Simulation summary

Crystal, System, Method, Remark, Result
bare W(110) slab, "C6H6 adsorbed, in-plane cell area 1.13 nm²", transition-state theory on rev-vdW-DF2//r2SCAN+rVV10, this method missed its lab check on desorption, "Arrhenius activation energy of molecular desorption at 250 °C 2.53 eV; log10[k_des,mol (s⁻¹)] at 150 °C -12.8; log10[k_des,mol (s⁻¹)] at 250 °C -7.0; log10[k_des,mol (s⁻¹)] at 350 °C -3.1; log10[k_des,mol (s⁻¹)] at 450 °C -0.3"
a-SiO₂ (4.1 OH/nm²), "(cyclopentadienyl)tris(dimethylamido)hafnium adsorbed on a full inhibitor layer of 1,2,4-triazole (bound by triazole + OH* → C2H2N3* + H2O; 3.4 per nm²), in-plane cell area 1.45 nm²", transition-state theory on HSE06-D3(BJ)//r2SCAN+rVV10, not checked against measurements; one patch of a glass that a learned potential made; the slab has a lower form; with estimated vibrations, "Arrhenius activation energy of molecular desorption at 250 °C 0.78 eV; log10[k_des,mol (s⁻¹)] at 150 °C 9.8; log10[k_des,mol (s⁻¹)] at 250 °C 11.6; log10[k_des,mol (s⁻¹)] at 350 °C 12.8"